* orthorhombic sodium indium gallium hydride (Na2InGaH4) in Amm2, +2.4% strain along the [001] axis, no transverse cell relaxation: GW (G0W0 from r²SCAN) calculated minimum direct band gap 1.966 eV
* rhombohedral CuNO3 in R-3c: DFT-HSE06 calculated minimum direct band gap 2.059 eV, hole effective mass m_h* harmonically averaged over directions 3.294 m_e
* tetragonal magnesium zinc oxide (Mg2ZnO3) in I4/mmm, +2.4% strain along the [110] axis, no transverse cell relaxation: evGW0@PBEsol calculated minimum direct band gap 5.407 eV
* MgY2HfO6 in R-3: DD-RSH-CAM calculated minimum direct band gap 7.281 eV
* tetragonal Tl3AgP2Se2 in P-4m2: SOGGA11-X (remark: doubtful: the run may have ended in a false, metastable or unconverged electronic or spin state) calculated minimum direct band gap 0.940 eV
* monoclinic ordered Hf0.75Ti0.25O2 in C2/m: vdW-DF calculated minimum direct band gap 2.353 eV
* CaMgBiI in R-3m: HSE06+D3 calculated minimum direct band gap 2.170 eV
* monoclinic Mg3PI3 in Pm: DFT-PBEsol calculated minimum direct band gap 2.310 eV
* trigonal strontium magnesium telluride (Sr2MgTe3) in P-3m1: DFT-HSE06 calculated minimum direct band gap 2.817 eV
* rhombohedral chromium oxide (CrO2) in R3m: HSE06+D3(BJ) calculated minimum direct band gap 2.074 eV
* chalcopyrite AgGaSe2 in I-42d, +2.4% uniaxial strain along [110]: optB86b-vdW calculated minimum direct band gap 0.228 eV [measured: unstrained AgGaSe2 (chalcopyrite, I-42d): band gap 1.8 eV (298 K, direct)]
* trigonal sodium gallium sulfide (NaGaS2) in P-3m1, in the unit cell of NaInS2: HSE12 calculated minimum direct band gap 2.929 eV
* rhombohedral sodium rhodium telluride (NaRhTe2) in R-3m: DFT-HSE06 calculated minimum direct band gap 1.314 eV
* rhombohedral ordered In1.5Al0.5O3 in R3: DFT-PBEsol calculated minimum direct band gap 1.850 eV
* monoclinic calcium aluminum arsenide (Ca3Al2As4) in C2/c, (010) plane strained biaxially by -1.2%: SCAN+rVV10 calculated minimum direct band gap 1.324 eV
* monoclinic cesium thallium indium iodide (CsTlIn2I4) in P2/m, ε_[010] = +1%, uniaxial: LAK calculated minimum direct band gap 2.417 eV
* cubic double perovskite NbAlSr2O6, +1.6% strain along the [110] axis, no transverse cell relaxation: DD-PBE0 calculated minimum direct band gap 5.070 eV
* tetragonal ordered In0.2Ga0.8P in I-4m2, in the unit cell of InGa4As5: r²SCAN+SOC calculated minimum direct band gap 1.010 eV
* orthorhombic Li3Na3TePo2 in Imm2, ε_[001] = +1.5%, uniaxial: HISS+SOC calculated minimum direct band gap 2.088 eV
* tetragonal ZrKCs2OH5 in I4mm, ε_[100] = +0.5%, uniaxial: DD-RSH-CAM+SOC calculated minimum direct band gap 5.363 eV
* monoclinic Al4O4I3Br in Cm, in the unit cell of Sc4O4I3Br: BEEF-vdW calculated minimum direct band gap 1.561 eV
* rhombohedral LaFClI in R3m, (0001) plane strained biaxially by -1.5%: HSE06+D3 calculated minimum direct band gap 4.084 eV, total energy per atom referenced to zero strain 5.339 meV/atom, mean biaxial stress (tension positive) -1.960 GPa
* monoclinic magnesium zinc cadmium telluride (MgZnCd2Te4) in Cm, (010) plane strained biaxially by +3%: DD-r²SCANH calculated minimum direct band gap 1.970 eV
* rhombohedral barium lanthanum bismuth oxide (Ba2LaBiO6) in R-3: DD-PBE0 calculated minimum direct band gap 4.322 eV [measured: Ba2LaBiO6 (monoclinic double perovskite, C2/m): optical gap 1.77 eV (powder, diffuse reflectance)]
* Mg2Cd4ZnSe7 in R3m: HSE12s calculated minimum direct band gap 1.980 eV
* OsC4O4 in Ibam: DFT-HSE06 calculated minimum direct band gap 3.267 eV
* monoclinic AuNaRb3ICl2 in Pm: DFT-PBEsol calculated minimum direct band gap 3.196 eV
* Rb3NbSeTe3 in R3m, +1.2% biaxial strain in the (0001) plane: GW (G0W0 from r²SCAN) calculated minimum direct band gap 2.694 eV
* rhombohedral Al2InBP4 in R3m, in the unit cell of InAl2BAs4: DFT-HSE06 calculated minimum direct band gap 0.764 eV
* InGaPSb in P2221, on the lattice of InGaPAs: SCAN calculated minimum direct band gap 0.254 eV
* HP-clinoenstatite MgSiO3: mBJ calculated minimum direct band gap 6.997 eV [measured: MgSiO3 (enstatite, Pbca): band gap 8.8 eV (300 K, normal-incidence specular reflectance)]
* tetragonal Hg2AgBSe4 in I-4, (001) plane strained biaxially by -0.8%: DFT-HSE06 calculated minimum direct band gap 0.685 eV, total energy per atom referenced to zero strain 0.648 meV/atom, mean biaxial stress (tension positive) -0.545 GPa